compound	case	functional	TS bond length of the longer of the two Co–O bonds that are cleaved [Å]	lower-bound estimate of the transition structure's imaginary frequency [cm-1]
α-cristobalite SiO2(101) with 4.9 Q3 silanols (single Si-OH) per nm²	reaction O-Co(acac)2* + H2O → O-Co(OH)(acac)* + Hacac (co-reactant's ligand exchange; following O-H* + Co(acac)3 → O-Co(acac)2* + Hacac; the grafted Co is bonded to one O and one OH of the surface), 1.63 nm² simulation cell	r2SCAN+rVV10	1.95	123